DFT results

Compound  Symmetry  Case  Functional  Remark  Surface energy σ [J m-2]  experiment
bcc Ta (001)  -  11.5-Å-thick slab  rVV10  doubtful: it includes the strain energy of another functional's geometry  2.8  Ta (Im-3m): mean surface energy 2.5 J/m² (solid at melting point)
Na₃PSe₄ (100)  P-42₁c  18.4-Å-thick slab  PET-OMAD-S (machine-learned potential)  -  0.3  -
LuBa₂Cu₃O₆ (101)  P4/mmm  10.9-Å-thick slab  SevenNet-0 (machine-learned potential)  -  0.7  -
BaCuCoAs₂ (100)  I-4m2  4.1-Å-thick slab  PET-OMat-S (machine-learned potential)  -  0.6  -